First-principles data

r2SCAN meta-GGA gives the strontium calcium zinc arsenide SrCaZnAs2 (space group Cmc2_1, No. 36) (under biaxial strain of +1.6% in the (100) plane) a total energy per atom referenced to zero strain of 3.553 meV atom⁻¹ and a ⟨σ∥⟩ (tension positive) of 1.394 GPa. r2SCAN meta-GGA gives the indium aluminum nitride In2AlN3 (space group P3m1, No. 156) (-3% equibiaxial strain in (0001), other strain components zero) a total energy per atom referenced to zero strain of 30.90 meV atom⁻¹ and a ⟨σ∥⟩ (tension positive) of -12.39 GPa. r2SCAN meta-GGA predicts that ZnMg3S3Se (space group R3m, No. 160) (under biaxial strain of +0.5% in the (11-20) plane) has a total energy per atom referenced to zero strain of 0.377 meV atom⁻¹ and a ⟨σ∥⟩ (tension positive) of 0.529 GPa. DFT-LDA predicts that 2-MnP4 (under biaxial strain of -2% in the (010) plane) has a total energy per atom referenced to zero strain of 15.93 meV atom⁻¹ and a ⟨σ∥⟩ (tension positive) of -9.500 GPa. r2SCAN meta-GGA predicts that wurtzite BN (under biaxial strain of -0.5% in the (11-20) plane) has a total energy per atom referenced to zero strain of 1.123 meV atom⁻¹ and a ⟨σ∥⟩ (tension positive) of -5.418 GPa. Tersoff (force field) gives ordered Si0.5Ge0.5 (space group P-6m2, No. 187) (under biaxial strain of +0.5% in the (0001) plane) a total energy per atom referenced to zero strain of 0.661 meV atom⁻¹ and a ⟨σ∥⟩ (tension positive) of 0.989 GPa. rVV10 gives SnGe3Se3Te (space group Pm, No. 6) (under biaxial strain of -1.6% in the (001) plane) a total energy per atom referenced to zero strain of 3.110 meV atom⁻¹ and a ⟨σ∥⟩ (tension positive) of -1.161 GPa. DFT-LDA predicts that N (space group P6_3/mmc, No. 194) (+4.5% strain applied along the [11-20] axis) has a total energy per atom referenced to zero strain of 0.099 meV atom⁻¹ and an axial stress under uniaxial loading (tensile positive) of 0.064 GPa. DFT (PBEsol) gives NaCl-type MgTe (under biaxial strain of +0.5% in the (001) plane) a total energy per atom referenced to zero strain of 0.321 meV atom⁻¹ and a ⟨σ∥⟩ (tension positive) of 0.542 GPa. SevenNet-0 (machine-learned potential) gives the copper germanide Cu5Ge (space group R32, No. 155) (+2.4% equibiaxial strain in (0001), other strain components zero) a total energy per atom referenced to zero strain of 10.89 meV atom⁻¹ and a ⟨σ∥⟩ (tension positive) of 5.535 GPa. SCAN gives C40 CrSi2 (under biaxial strain of -1% in the (0001) plane) a total energy per atom referenced to zero strain of 3.029 meV atom⁻¹ and a ⟨σ∥⟩ (tension positive) of -4.727 GPa. PET-OMat-S (machine-learned potential) gives the Ti-Ir compound TiIr7 (space group Fm-3m, No. 225) (under biaxial strain of -2% in the (001) plane) a total energy per atom referenced to zero strain of 20.88 meV atom⁻¹ and a ⟨σ∥⟩ (tension positive) of -11.90 GPa.